First-principles data

When tetragonal Sr2OTe in P4/nmm, no. 129 is calculated with r2SCAN+rVV10, the volume is 27 Å³/atom. When V(O) (q = 0) in monoclinic La2FeGaO6 in P2_1/c, no. 14 is calculated with r²SCAN, the change of the net moment by a vacancy is 0.00 μB. We ran r²SCAN on the trigonal LiPdCu(11-20) surface in P3m1, no. 156 and found that its work function is 3.9 eV. When trigonal Hf3TaFe8 in P3m1, no. 156 is calculated with r²SCAN, the shear modulus is 96 GPa and the Young's modulus is 239 GPa. When tetragonal Cu4ZrTe4 in I-42m, no. 121 is calculated with HSE06, the theoretical band gap is 1.9 eV. When cubic YZr3N in Pm-3m, no. 221 is calculated with r²SCAN, the density is 6.25 g/cm³, the energy above competing phases is 195 meV/atom, the cohesive energy is 5.83 eV/atom and the states at Fermi level is 0.95 per eV per atom. When tetragonal LiBeP in P4/nmm, no. 129 is calculated with r²SCAN, the energy of the cheapest swap of two unlike atoms is 1.85 eV. When rhombohedral Hf2Al4C5 in R-3m, no. 166 is calculated with PBEsol, the formation energy is -0.4 eV/atom. We ran LDA on monoclinic NaCaPd2Si in C2, no. 5 and found that its volume is 19 Å³/atom. We ran r²SCAN on the monoclinic Ta18AgGe11(001) surface in C2, no. 5 and found that its surface energy is 1.9 J/m2. We ran r²SCAN on HgZn4Se4S in Imm2 and found that its shear modulus is 27 GPa and its Young's modulus is 70 GPa. When the cubic TiVRe2(211) surface in Fm-3m, no. 225 is calculated with r²SCAN, the work function is 4.2 eV. When monoclinic LaMg11Hg in C2/m, no. 12 is calculated with r²SCAN, the density is 3.29 g/cm³, the energy above competing phases is -3 meV/atom, the cohesive energy is 1.92 eV/atom and the states at Fermi level is 0.35 per eV per atom. We ran HSE06 on cubic ordered Mg0.0625Cd0.9375O in Im-3m, no. 229 and found that its net magnetic moment is 0.0 μB/atom. When triclinic CuMgP2O7 in P-1, no. 2 is calculated with r2SCAN+U+rVV10, the shear modulus is 66 GPa and the Young's modulus is 169 GPa. When the (010) surface of Lu2Ni2In in Cmmm is calculated with RPA, on RPBE's structures, the adsorption energy of CO in the RPA is -1.48 eV. When trigonal Mg2VO3 in P-3m1, no. 164 is calculated with r2SCAN+U, the shear modulus is 125 GPa and the Young's modulus is 303 GPa. We ran r²SCAN on the (100) surface of Gd3AlO in Pm-3m and found that its adsorption energy of whole H2 in r2SCAN is -0.26 eV. When layered lithium trititanate is calculated with HSE06, the theoretical band gap is 4.8 eV. We ran r2SCAN+rVV10 on the (114) surface of ZrGa2 in I41/amd and found that its surface energy is 1.7 J/m2. We ran r²SCAN on the orthorhombic BaZrTe3(102) surface in Pnma, no. 62 and found that its surface energy is 0.3 J/m2. When tetragonal Ba3Sc2O6 in I4/mmm, no. 139 is calculated with r2SCAN+rVV10, the density is 5.44 g/cm³, the energy above competing phases is -6 meV/atom and the cohesive energy is 6.30 eV/atom. When hexagonal Li2NiSi in P6_3/mmc, no. 194 is calculated with r²SCAN, the density is 2.98 g/cm³, the energy above competing phases is 126 meV/atom, the cohesive energy is 3.38 eV/atom and the states at Fermi level is 0.55 per eV per atom. When Pd4Cu3Ge in I4/mmm is calculated with r²SCAN, the density is 10.60 g/cm³, the energy above competing phases is 17 meV/atom, the cohesive energy is 4.26 eV/atom and the states at Fermi level is 0.29 per eV per atom. We ran r²SCAN on the cubic CuZr4S8(100) surface in F-43m, no. 216 and found that its work function is 4.6 eV. When a neutral O vacancy in BiNi2BP2O10 in P21/m is calculated with r2SCAN+U, the change of the net moment by a vacancy is 0.00 μB. We ran r²SCAN on cubic Th4Ru7Ge6 in Im-3m, no. 229 and found that its density is 11.13 g/cm³, its energy above competing phases is -19 meV/atom, its cohesive energy is 6.09 eV/atom and its states at Fermi level is 0.61 per eV per atom. When Cd4Te3Se in I-42m is calculated with DD-r2SCANH with spin-orbit coupling, the theoretical band gap is 1.6 eV. We ran r²SCAN on the monoclinic CuZnGaSe3(112) surface in Cm, no. 8 and found that its surface energy is 0.4 J/m2. We ran G₀W₀@r2SCAN on trigonal barium zincate in P3_121, no. 152 and found that its theoretical excess of the least direct gap over the band gap by G0W0, before the exciton is 0.02 eV. When the (101) surface of Ag2HgSiTeSe3 in P1 is calculated with r2SCAN+rVV10, the surface energy is 0.3 J/m2. When orthorhombic ordered ZnTe0.8S0.2 in Imm2, no. 44 is calculated with DD-r2SCANH with spin-orbit coupling, the theoretical band gap is 2.1 eV.